* NbVO5 [Pnma], tantalum replacing vanadium, substituted fraction x = 1/4: r2SCAN lattice parameter a 11.99 Å, unit cell dimension b 5.596 Å, lattice parameter c 7.016 Å, average of the 4 shortest interatomic distances from the doping site 1.832 Å, atomic volume change ΔΩ/Ω0 1.966 %
* Fe23RuSi4 [R3m]: r2SCAN lattice parameter a 8.076 Å, lattice parameter c 17.25 Å
* Hf5Te8 [C2/m]: r2SCAN lattice parameter a 13.31 Å, unit cell dimension b 8.093 Å, lattice parameter c 9.604 Å
* Zr5Ge3N [P63/mcm]: r2SCAN lattice parameter a 7.996 Å, lattice parameter c 5.660 Å
* CdHg3Zn2S6 [P3m1], aluminum replacing zinc (site 1 of 2), 12.5% Al-doped: r2SCAN lattice parameter a 4.051 Å, lattice parameter c 20.16 Å, average of the 4 shortest interatomic distances from the doping site 2.327 Å, atomic volume change ΔΩ/Ω0 0.976 %
* hexagonal zirconium(II) oxide, ruthenium replacing zirconium (6-fold site), substituted fraction x = 1/18: r2SCAN lattice parameter a 5.310 Å, lattice parameter c 3.169 Å, average of the 6 shortest interatomic distances from the doping site 2.337 Å, atomic volume change ΔΩ/Ω0 0.047 %
* rhombohedral Ba2BiTaO6: r2SCAN lattice parameter a 6.099 Å, lattice parameter c 14.72 Å
* SrPt3 [R-3m]: r2SCAN lattice parameter a 5.486 Å, lattice parameter c 26.61 Å
* A15 triniobium germanide [Pm-3n], sodium replacing niobium, substituted fraction x = 1/24: r2SCAN lattice parameter a 5.157 Å, average of the 14 shortest interatomic distances from the doping site 3.058 Å, atomic volume change ΔΩ/Ω0 0.568 %
* ordered PbS0.5Te0.5 [Pmc21]: r2SCAN lattice parameter a 4.346 Å, unit cell dimension b 7.278 Å, lattice parameter c 8.317 Å
* In3P2As [Pmn21]: HSE06 lattice parameter a 4.222 Å, unit cell dimension b 12.68 Å, lattice parameter c 5.960 Å, mass density 5.011 g/cm³, average distance from each atom to its closest neighbor 2.568 Å, smallest interatomic separation 2.554 Å
* wurtzite-stannite MgCu2SiSe4, calcium replacing magnesium, substituted fraction x = 1/8: HSE06 lattice parameter a 8.055 Å, unit cell dimension b 6.834 Å, lattice parameter c 6.539 Å, average of the 4 shortest interatomic distances from the doping site 2.822 Å, atomic volume change ΔΩ/Ω0 0.894 %